First-principles data

At the harmonic transition-state theory on optB88-vdW//rev-vdW-DF2 level, HCOOH* → COOH* + H* on Mo(110) precovered with 2.9 (CH₃)₃CN/nm² (surface cell area 1.75 nm²) (remark: the same calculation in rev-vdW-DF2 missed its lab check on clean surfaces' barriers) shows a decadic logarithm of the forward rate coefficient in s⁻¹ at 200 °C of 12.0, a decadic logarithm of the forward rate coefficient in s⁻¹ at 300 °C of 12.3, a decadic logarithm of the forward rate coefficient in s⁻¹ at 400 °C of 12.4 and a log10(k_rev/s⁻¹) at 300 °C, per site at unit coverages of 4.9.
At the harmonic transition-state theory on r²SCAN+rVV10//rev-vdW-DF2 level, the reaction hfac* → CHC(CF3)O* + CF3CO* on Rh(100) (hfac: hexafluoroacetylacetonate) (remark: the same calculation in rev-vdW-DF2 missed its lab check on barriers) shows a decadic logarithm of the forward rate coefficient in s⁻¹ at 200 °C of 7.3, a decadic logarithm of the forward rate coefficient in s⁻¹ at 300 °C of 8.4, a decadic logarithm of the forward rate coefficient in s⁻¹ at 400 °C of 9.1 and a log10(k_rev/s⁻¹) at 300 °C, per site at unit coverages of 2.1.
At the harmonic transition-state theory on rev-vdW-DF2 level, the reaction Ir(C2H4)2(Cp)* → Ir(cyclo[CCHCHCHCH])(C2H4)2* + H* on Ir(111) precovered with 5.0 O per nm² (surface cell area 1.61 nm²) (remark: this method missed its lab check on clean surfaces' barriers; the barrier may be too low, as DFT didn't follow the whole path; no saddle, as the path falls straight to the products; may be too fast, as any rise to the separated fragments isn't counted) shows a decadic logarithm of the forward rate coefficient in s⁻¹ at 200 °C of 12.0, a decadic logarithm of the forward rate coefficient in s⁻¹ at 300 °C of 12.0 and a decadic logarithm of the forward rate coefficient in s⁻¹ at 400 °C of 12.1.
According to harmonic transition-state theory on RPBE//rev-vdW-DF2, the surface reaction H₂(ad) → 2 H(ad) on Ru(0001) with coadsorbed NH (9.8 nm⁻²) (surface cell area 1.02 nm²) (remark: the layer rearranges into a higher form than its reference, and a lower one may exist; getting through the layer probably has a higher barrier) has a decadic logarithm of the forward rate coefficient in s⁻¹ at 200 °C of 7.1, a decadic logarithm of the forward rate coefficient in s⁻¹ at 300 °C of 7.8, a decadic logarithm of the forward rate coefficient in s⁻¹ at 400 °C of 8.2, a log10(k_rev/s⁻¹) at 300 °C, per site at unit coverages of 10.3 and a log10 γ (reaction probability per gas-phase collision with the surface, no blocking by the layer, 300 °C) of -5.8.